Calculated properties

r²SCAN-D4//PBE0-D3(BJ) predicts that the gas-phase reaction VCl2 → VCl + Cl has an enthalpy of bond dissociation at 298 K of 460.0 kJ mol⁻¹.
PBE0-D3(BJ) predicts that the gas-phase reaction AsH2(tBu) → AsH2 + tBu has an enthalpy of bond dissociation at 298 K of 225.0 kJ mol⁻¹ and an entropy of reaction, ΔS_rxn (T = 298 K, P = 1 bar) of 184 J/(mol K).
CCSD(T)//PBE0-D3(BJ) gives the gas-phase reaction RhCp(vtms)(CO) → RhCp(CO) + SiMe3(vinyl) (vtms: vinyltrimethylsilane) (remark: not checked against measurements; a ground state's spin is unsure) an enthalpy of bond dissociation at 298 K of 215.4 kJ mol⁻¹.
ωB97M(2)//PBE0-D3(BJ) gives the gas-phase reaction Ir(C5Me5)(CO)2 → Ir(C5Me5)(CO) + CO (remark: not checked against measurements; a ground state's spin is unsure) an enthalpy of bond dissociation at 298 K of 288.5 kJ mol⁻¹.
r²SCAN-D4//PBE0-D3(BJ) gives the gas-phase reaction IrBr2 → IrBr + Br (remark: not checked against measurements; spin-orbit coupling is treated only roughly) an enthalpy of bond dissociation at 298 K of 361.0 kJ mol⁻¹.
r²SCAN-D4//PBE0-D3(BJ) predicts that the gas-phase reaction ScCl3(NCMe) → ScCl3 + MeCN (NCMe: acetonitrile) (remark: not checked against measurements) has an enthalpy of bond dissociation at 298 K of 132.2 kJ mol⁻¹.
ωB97M-V//PBE0-D3(BJ) gives the gas-phase reaction B(NH2)(NMe2)2 → B(NH2)(NMe2) + NMe2 (remark: not checked against measurements) an enthalpy of bond dissociation at 298 K of 464.7 kJ mol⁻¹, a Gibbs free energy change of the reaction at 298 K and 1 bar of 404 kJ mol⁻¹, a Gibbs free energy change of the reaction at 500 K and 1 bar of 362 kJ mol⁻¹ and a Gibbs free energy change of the reaction at 700 K and 1 bar of 322 kJ mol⁻¹.
ωB97M-V//PBE0-D3(BJ) gives the gas-phase reaction SiHMe3 → SiMe3 + H an enthalpy of bond dissociation at 298 K of 399.4 kJ mol⁻¹, a Gibbs free energy change of the reaction at 298 K and 1 bar of 364 kJ mol⁻¹, a Gibbs free energy change of the reaction at 500 K and 1 bar of 339 kJ mol⁻¹ and a Gibbs free energy change of the reaction at 700 K and 1 bar of 313 kJ mol⁻¹.
ωB97M(2)//PBE0-D3(BJ) predicts that the gas-phase reaction GaPh3 → GaPh2 + Ph (remark: not checked against measurements) has an enthalpy of bond dissociation at 298 K of 379.3 kJ mol⁻¹.
ωB97M-V//PBE0-D3(BJ) gives the gas-phase reaction BiH2(OH) → BiH2 + OH (remark: not checked against measurements) an enthalpy of bond dissociation at 298 K of 276.8 kJ mol⁻¹, a Gibbs free energy change of the reaction at 298 K and 1 bar of 235 kJ mol⁻¹, a Gibbs free energy change of the reaction at 500 K and 1 bar of 206 kJ mol⁻¹ and a Gibbs free energy change of the reaction at 700 K and 1 bar of 178 kJ mol⁻¹.
CCSD(T)//PBE0-D3(BJ) predicts that the gas-phase reaction Hf(OMe)4(OH2) → Hf(OMe)4 + H2O (remark: not checked against measurements) has an enthalpy of bond dissociation at 298 K of 42.5 kJ mol⁻¹.
PBE0-D3(BJ) predicts that the gas-phase reaction PH2(NHMe) → PH2 + NHMe (remark: not checked against measurements) has an enthalpy of bond dissociation at 298 K of 291.3 kJ mol⁻¹ and an entropy of reaction, ΔS_rxn (T = 298 K, P = 1 bar) of 164 J/(mol K).
r²SCAN-D4//PBE0-D3(BJ) predicts that the gas-phase reaction SiH2(SMe2) → SiH2 + Me2S (remark: not checked against measurements) has an enthalpy of bond dissociation at 298 K of 134.2 kJ mol⁻¹.
r²SCAN-D4//PBE0-D3(BJ) gives the gas-phase reaction PCl → P + Cl an enthalpy of bond dissociation at 298 K of 342.2 kJ mol⁻¹.
ωB97M-V//PBE0-D3(BJ) predicts that the gas-phase reaction TiCl3(NEt2) → TiCl3 + NEt2 (remark: not checked against measurements; unsure, as CCSD(T) disagrees) has an enthalpy of bond dissociation at 298 K of 279.7 kJ mol⁻¹, a Gibbs free energy change of the reaction at 298 K and 1 bar of 226 kJ mol⁻¹, a Gibbs free energy change of the reaction at 500 K and 1 bar of 188 kJ mol⁻¹ and a Gibbs free energy change of the reaction at 700 K and 1 bar of 151 kJ mol⁻¹.
ωB97M(2)//PBE0-D3(BJ) gives the gas-phase reaction Cd(OMe)2 → Cd(OMe) + OMe (remark: not checked against measurements) an enthalpy of bond dissociation at 298 K of 274.4 kJ mol⁻¹.
ωB97M(2)//PBE0-D3(BJ) predicts that the gas-phase reaction Zn(OSiMe3)2 → Zn(OSiMe3) + OSiMe3 (remark: not checked against measurements) has an enthalpy of bond dissociation at 298 K of 436.0 kJ mol⁻¹.
r²SCAN-D4//PBE0-D3(BJ) predicts that the gas-phase reaction AlCl2(NEt2) → AlCl2 + NEt2 (remark: not checked against measurements) has an enthalpy of bond dissociation at 298 K of 353.5 kJ mol⁻¹.
r²SCAN-D4//PBE0-D3(BJ) predicts that the gas-phase reaction MoF5(NEtMe) → MoF5 + NEtMe (remark: not checked against measurements) has an enthalpy of bond dissociation at 298 K of 222.3 kJ mol⁻¹.
PBE0-D3(BJ) gives the gas-phase reaction SnH3(NCO) → SnH3 + NCO (remark: not checked against measurements) an enthalpy of bond dissociation at 298 K of 373.3 kJ mol⁻¹ and an entropy of reaction, ΔS_rxn (T = 298 K, P = 1 bar) of 142 J/(mol K).
ωB97M(2)//PBE0-D3(BJ) predicts that the gas-phase reaction RhCl(CO)2 → Rh(CO)2 + Cl (remark: not checked against measurements) has an enthalpy of bond dissociation at 298 K of 370.5 kJ mol⁻¹.
r²SCAN-D4//PBE0-D3(BJ) predicts that the gas-phase reaction CrO2(NEtMe)2 → CrO2(NEtMe) + NEtMe (remark: not checked against measurements) has an enthalpy of bond dissociation at 298 K of 246.9 kJ mol⁻¹.
CCSD(T)//PBE0-D3(BJ) predicts that the gas-phase reaction Hf(OMe)3(OSiMe3) → Hf(OMe)3 + OSiMe3 (remark: not checked against measurements) has an enthalpy of bond dissociation at 298 K of 580.3 kJ mol⁻¹.
r²SCAN-D4//PBE0-D3(BJ) gives the gas-phase reaction Pd(dmae)2 → Pd(dmae) + dmae (dmae: 2-dimethylaminoethoxo) (remark: not checked against measurements) an enthalpy of bond dissociation at 298 K of 390.4 kJ mol⁻¹.
ωB97M(2)//PBE0-D3(BJ) gives the gas-phase reaction WCl4(OH)2 → WCl4(OH) + OH (remark: not checked against measurements) an enthalpy of bond dissociation at 298 K of 294.1 kJ mol⁻¹.
ωB97M(2)//PBE0-D3(BJ) gives the gas-phase reaction SiCl4(CO) → SiCl4 + CO (remark: not checked against measurements; a ligand is only loosely held) an enthalpy of bond dissociation at 298 K of 1.0 kJ mol⁻¹.
r²SCAN-D4//PBE0-D3(BJ) predicts that the gas-phase reaction TaI → Ta + I (remark: spin-orbit coupling is treated only roughly; a ground state's spin is unsure) has an enthalpy of bond dissociation at 298 K of 286.6 kJ mol⁻¹.
r²SCAN-D4//PBE0-D3(BJ) predicts that the gas-phase reaction Fe(cod)(CO)3 → Fe(CO)3 + cod (cod: 1,5-cyclooctadiene) (remark: not checked against measurements) has an enthalpy of bond dissociation at 298 K of 225.1 kJ mol⁻¹.
CCSD(T)//PBE0-D3(BJ) predicts that the gas-phase reaction ReF4 → ReF3 + F has an enthalpy of bond dissociation at 298 K of 448.0 kJ mol⁻¹.
r²SCAN-D4//PBE0-D3(BJ) predicts that the gas-phase reaction Pt(CO)4 → Pt(CO)3 + CO (remark: not checked against measurements) has an enthalpy of bond dissociation at 298 K of 71.3 kJ mol⁻¹.
ωB97M(2)//PBE0-D3(BJ) gives the gas-phase reaction Pt(triaz)2 → Pt(triaz) + triaz (triaz: 1,3-diisopropyltriazenido) (remark: not checked against measurements) an enthalpy of bond dissociation at 298 K of 468.5 kJ mol⁻¹.
CCSD(T)//PBE0-D3(BJ) predicts that the gas-phase reaction Ni(CO)4 → Ni(CO)3 + CO (remark: the program warned about an electronic state) has an enthalpy of bond dissociation at 298 K of 124.8 kJ mol⁻¹.